HSE predicts that Mg3BN3 (P63/mmc) (+0.75% biaxial strain in the (0001) plane) has an ε_⊥ (normal to the (0001) plane) of -0.353 %.

PET-OMat-S (machine-learned potential) predicts that RuAl7 (P4/mmm, No. 123) has a lowest ω_opt(Γ) (< 0 if imaginary) of 84.46 cm^-1.

HSE predicts that MnFe2Si (Fm-3m, No. 225) has a density of electronic states g(E) within roughly 0.2 eV on either side of the Fermi level of 0.659 states/eV per atom, a spin polarisation in the vicinity of the Fermi level of -60.34 % and a largest local spin magnetic moment μ_spin of 3.411 μ_B.

PBEsol0 gives AlB2N3 (I-4m2) (at 1.5 GPa) a theoretical minimum direct band gap of 5.656 eV.

r2SCAN+D3(BJ)-ATM gives K2GaF5 (P4/mmm, No. 123) a lowest ω_opt(Γ) (< 0 if imaginary) of 81.61 cm^-1, an average high-frequency dielectric constant of 1.892, an orientationally averaged refractive index in the long-wavelength limit of 1.375 and a birefringence (n_e − n_o) of 0.027.

PET-MAD-S 1.6+D3(BJ) (machine-learned potential) gives RbCa2Cl5 (Immm, No. 71) (remark: without LO-TO splitting) a highest-frequency Γ mode without LO–TO splitting of 271 cm^-1.

GGA-PBEsol gives Ti4NiCu3 (P4mm, No. 99) an incompressibility of 152 GPa.

r²SCAN predicts that Mg2ZnS3 (P63/mcm, No. 193) (at the lattice parameters of Mg2ZnSe3) has a theoretical minimum direct band gap of 2.671 eV.